At the r²SCAN level, vacancy-mediated Na diffusion in trinickel silicide (Pm-3m, No. 221) (substituting for Ni, as a complex with a vacant Ni site) shows a Bader charge of Na (in the lowest state) of 0.74 e, a magnetic moment of Na (in the lowest state) of 0 μB, a relaxation volume (in the lowest state) of 5.1 Å³, a shortest Na-Ni distance (in the lowest state) of 2.40 Å and a shortest Na-Si distance (in the lowest state) of 2.52 Å.
At the PBE0-D3(BJ) on r2SCAN+rVV10 geometries level, the reaction In-O + H2S → In-SH + H-O of one molecule with one In-O bond in non-crystalline In2O3 (one representative bond, d(In–O) = 2.15 Å, forming ∠In–O–In = 90° and 119°, attacked In bound to 6 O, leaving O to 3 In) (remark: a learned potential made the glass; the molecule falls apart with no barrier) shows a calculated gap of the cell at Γ (in the product) of 2.83 eV.
At the r2SCAN+rVV10 level, the ligand transfer F* + BBr3 → Br* + BFBr2, which hands Br to a top Li atom (originally bonded to 5 F) on LiF(100) facet (1.18 nm² slab cell) (remark: not checked against measurements) shows an adsorption energy before reaction (negative if bound) of -0.86 eV, a reaction energy (from the separated reactants to the separated products) of -0.36 eV, a reaction energy (from the separated reactants to the adsorbed products, before desorption) of -0.77 eV and a desorption energy of the gaseous product of 0.41 eV.
According to ωB97X-D3(BJ), gaseous CrO2(NEtMe)2⁺ (doublet, cation of: bis(ethylmethylamido)dioxochromium) has a zero-point energy of 6.234 eV.
According to ωB97M-V//ωB97X-D3(BJ), the gas-phase ligand exchange Ti(N(CH3)2)2Cl2 + SiH2Cl2 → Ti(N(CH3)2)Cl3 + SiH2ClN(CH3)2 (remark: not checked against measurements; a lower saddle may exist) has a transition-state enthalpy at 298 K (relative to the separated reactants, singlet path, step 2 of 2) of 12.5 kJ/mol.
At the r2SCAN with HSE06 band edges level, C on O's site in YAG (Y3Al5O12) (Ia-3d) (remark: an unsure finite-size correction; the host's gap may be too narrow) shows a transition level above valence band (+6/+4) of 1.39 eV and a transition level below conduction band (+6/+4) of 4.87 eV.
At the HISS level, interstitial N near the a-Al2O3/a-InGaZnO4 interface (1.1 Å into the amorphous InGaZnO4 from interface 1, bonded to 1 Ga + 2 O at charge +3, bonded to 1 Al + 1 Ga + 1 O + 1 Zn at charge -1) (remark: one site in one model; not converged with the cell's size; the same calculation in HSE06 missed its lab check) shows an effective correlation energy U (charge +2) of -0.78 eV.
At the r2SCAN ΔSCF on r2SCAN+rVV10 geometries level, a C atom (bonded to H and 2 C) of intact adsorbed acetylacetone (enol) on clean anatase-TiO2(101) slab (at a coverage of 0.86/nm²) shows a core-level C 1s binding energy (from the vacuum level of the adsorbate-free surface, calibrated to one measured line) of 290.44 eV.